Computed values

Formula & Case & Functional & Remark & Result \\
\hline
α-cristobalite SiO2(101) with 4.9 single silanols per nm², after adding 4.9 HCl per nm² & one impact of a neutral 25 eV Ar atom, incident along the surface normal, on a trajectory passing 1.69 Å from the H atom 0.7 Å above the top and 1.79 Å from the O atom at the top, substrate at 0 K & DFT (r2SCAN) & not checked against measurements; a longer run might end differently; one trajectory, not a mean; too near zero to tell its sign & net impact-induced energy change after slab relaxation, counting departed species at rest and taking the unimpacted slab plus free projectile as zero 0.02 eV \\
clean Si(100)-p(2×2) with buckled dimers & one impact of a neutral 25 eV N atom, 0 K slab, normal-incidence trajectory whose line lies 1.79 Å from one Si at the top and 0.84 Å from another Si 1.4 Å under the top & PBEsol on r2SCAN geometries & not checked against measurements; not converged with the k-mesh; one trajectory, not a mean & permanent energy change from the N impact (relaxed slab with the N and any ejected species at rest, vs. untouched slab and free projectile) -0.44 eV \\
surface-fluorinated monoclinic HfO2(-111) (F areal density 18.3 nm⁻²) & one impact of a neutral 75 eV Ar atom, incident along the normal, aimed at a point 0.1 Å from the middle of the widest gap between the top atoms, on a line that passes 1.73 Å from F 1.0 Å above the top and 1.85 Å from F 0.3 Å above the top, slab at 0 K & r2SCAN+rVV10 on r2SCAN geometries & not checked against measurements; an atom too slow to escape was removed all the same; one trajectory, not a mean & net impact-induced energy change after slab relaxation, counting departed species at rest and taking the unimpacted slab plus free projectile as zero 9.68 eV \\